Computed values

According to ωB97X-D3(BJ), gaseous MoCpCl(CO)3 (name: tricarbonylchloro(cyclopentadienyl)molybdenum) has a shortest central atom–ligand distance d(Mo–C) of 1.991 Å, a longest center-to-ligand Mo–C distance of 2.377 Å, a molybdenum–chlorine distance of 2.476 Å, a smallest angle subtended at molybdenum by two bonded carbon atoms of 79 degrees, a largest ∠C–Mo–C of 110 degrees and a θ_min(C–Mo–Cl) of 76 degrees.
According to BEEF-vdW on rescaled rev-vdW-DF2 geometries, substitutional Ir at the Ni site 0.5 Å below the Ni/Si-terminated NiSi(111) surface (lattice constants ordered b < a < c) (remark: the same calculation in rev-vdW-DF2 missed its lab check on pure metals) has a substitution energy ΔE_sub (Ir source: solid Ir, Ni sink: bulk ferromagnetic Ni) of -0.22 eV and a segregation energy relative to the equivalent site 4.0 Å below the surface (negative if this site is favored) of 0.12 eV.
According to HSE06 on r²SCAN geometries, a Zn atom (bonded to 4 O at 1.92 to 2.03 Å) in amorphous InGaZnO4 (defect-free, quenched sample 5) (remark: such values missed their lab check; a learned potential made the glass) has a C_Q (e²qQ/h) of ⁶⁷Zn of 15.1 MHz.
At the r2SCAN level, FeSi-type ZrSb shows a unit-cell parameter a of 5.674 Å.
According to DD-RSH-CAM, P incorporated on the O sublattice (PO) in monoclinic HfZrO4 (space group P2_1) (ordered alloy structure, 2a position with a local environment of 2 Zr, 1 Hf and 1 O, site–neighbour distances averaging 2.21 Å) has a distance between P and its nearest neighbor Zr in the -1 charge state of 2.38 Å and a P off-site displacement, q = -1 of 0.61 Å.
According to r²SCAN-D4//ωB97X-D3(BJ), the gas-phase dissociative electron attachment e⁻ + RhCp(PMe3) → RhCp⁻ + PMe3 (remark: not checked against measurements; a ground state's spin is unsure) has a 0 K thermochemical threshold energy of 1.45 eV.
According to ωB97M-V/SMD//B3LYP-D4 with no outer waters, aqueous-phase [In(C3H2O4)(OH)(H2O)3] (octahedral, singlet, ligand bound by 2 carboxyl O; ligand, in any protonation state: malonate) has an IAO partial charge of In of 1.60 e, an intrinsic atomic orbital charge on the malonate ligand of -1.46 e, a mean IAO fragment charge per aquo ligand of 0.16 e, an OH ligand charge (IAO) of -0.62 e and an IAO charge on the most positive H of 0.438 e.
At the detailed balance with unit sticking on r²SCAN+rVV10//rev-vdW-DF2 level, HCl on Ir(111) (remark: the same calculation in rev-vdW-DF2 missed its lab check on binding energies) shows a desorption rate constant at 200 °C, log10(k/s⁻¹) of 10.0, a desorption rate constant at 300 °C, log10(k/s⁻¹) of 10.6 and a desorption rate constant at 400 °C, log10(k/s⁻¹) of 11.0.
At the B2GP-PLYP-D3(BJ)//ωB97X-D3(BJ) level, the gas-phase ion-pair process e⁻ + SiCl2(NH2) → SiCl2⁺ + NH2⁻ + e⁻ (remark: not checked against measurements) shows a 0 K thermochemical threshold energy of 11.62 eV.
According to ωB97X-D3(BJ), gaseous Sn(OH)(dmap)⁻ (doublet, rearranged, anion of: (1-dimethylamino-2-propoxo)(hydroxo)tin) (remark: the ion is at best metastable) has a zero-point vibrational energy of 5.009 eV.
At the LAK on r²SCAN geometries level, a Ga atom (neighbours O at 1.85, 1.87 and 1.88 Å; nearest metal In at 3.25 Å; 1.88 Å from the defect) with the most spin in its sphere at an O vacancy (charge +1; the missing O was bonded to 2 In and 1 Ga; nearest metals Ga at 1.9 Å, In at 2.2 Å, In at 2.6 Å, In at 3.5 Å and In at 3.7 Å) in amorphous In-Ga-Zn-O (In:Ga:Zn = 3:1:1) (remark: not checked against measurements; a learned potential made the glass; it may ionize in a larger cell; the isotropic part lacks core polarization; this form is never the stable one in HSE06) shows an A_iso(⁶⁹Ga) of 2482 MHz, a ⁶⁹Ga principal HFCC (smallest in magnitude) of 2425 MHz, an intermediate-magnitude principal value of the ⁶⁹Ga hyperfine tensor of 2427 MHz and a principal ⁶⁹Ga hyperfine coupling constant of largest magnitude of 2595 MHz.
According to HSE06 (relaxed in HSE06), V_O defect in amorphous In-Ga-Zn oxide, In/Ga/Zn = 1/3/6 (N = 154 atoms, sample 3, EF − E_CBM = 0, with respect to ½O2) (remark: a learned potential made the glass; not checked against measurements) has a formation energy of the most stable site plus percolation barrier for migration, charge +2 of 4.56 eV.
At the r²SCAN+rVV10 level, t-phase HfO2 (P42/nmc) with 12.5% Al (cation-site basis) and 3.12% compensating O vacancies (O-site basis) (epitaxially strained to the (111) plane of the polar phase at 0% biaxial strain, in its own lowest-energy orientation, single Hf28Al4O62 SQS) (remark: the tetragonal cell is distorted, and is tetragonal only on average) shows an average Born effective charge of Al of 3.12 e, an average Born effective charge of Hf of 5.10 e and an average Born effective charge of O of -2.50 e.
At the r2SCAN level, an O atom (bonded to 2 In and 2 Ga; 3.37 Å from the defect) at an O vacancy holding one H (charge +1; as H on metal; the missing O was bonded to 3 In and 1 Ga; nearest metals Ga at 1.9 Å, In at 2.2 Å, In at 2.5 Å, In at 2.8 Å and In at 3.2 Å) in a-InGaO (In:Ga = 1:1) (remark: such values missed their lab check; a learned potential made the glass) shows a ¹⁷O C_Q of 2.18 MHz and an EFG asymmetry parameter η of 0.30.
According to harmonic transition-state theory on r²SCAN+rVV10//rev-vdW-DF2, the decomposition Rh(CH2CHCH2)3* → Rh(CH2CHCH2)2(CH2CCH2)* + H* over MnP-structured RhSi (011), Si termination, axes b < a < c (remark: the same calculation in rev-vdW-DF2 missed its lab check on barriers) has a log10 of the forward rate constant in s⁻¹ at 200 °C of 5.8, a log10 of the forward rate constant in s⁻¹ at 300 °C of 7.1, a log10 of the forward rate constant in s⁻¹ at 400 °C of 8.1, a lg(k_rev/s⁻¹) at 300 °C, site-normalised, unit coverages of -4.9 and a log10 of the fraction of gas-phase collisions with the surface that lead to reaction at 300 °C of 0.0.
According to harmonic transition-state theory on optB88-vdW//rev-vdW-DF2, the decomposition of SiH2SiH2* into 2 SiH2* over the Ru/Si-terminated (110) surface of RuSi in the CsCl structure (remark: the same calculation in rev-vdW-DF2 missed its lab check on barriers; a bond is so stretched that an adsorbate may be little more than its pieces) has a log10 of the forward rate constant in s⁻¹ at 200 °C of 3.7, a log10 of the forward rate constant in s⁻¹ at 300 °C of 5.2 and a log10 of the forward rate constant in s⁻¹ at 400 °C of 6.3.